Computed values

| formula | space group | theory | formation energy [eV/atom] |
|---|---|---|---|
| Ca₄Ta₂O₉ (calcium tantalum oxide) | P3̄c1 | r2SCAN | -3.33 |
| Zr₄C₃ (zirconium carbide) | C2/m | r2SCAN | -0.82 |
| SrFe₃P₄O₁₄ | P2₁/c | r2SCAN+U | -2.47 |
| BaGaF5 | P212121 | r2SCAN | -3.53 |